Calculated properties

* bare Ir(111) slab, surface Ir atom (bonded to H and 9 Ir, and to Si of the adsorbate; 0.2 Å above the adsorbate-free surface's top heavy atom; one of 5 alike) beside reacted trisilylamine (split into H3NSi3 (on Ir) and 6 × H (on Ir)), adsorbate coverage of 0.98 per nm²: r²SCAN+rVV10 (remark: other products may be lower) bond length Ir-H 1.60 Å, shortest bond length Ir-Ir 2.67 Å, longest bond length Ir-Ir 2.87 Å, bond length Ir-Si (to the adsorbate) 2.36 Å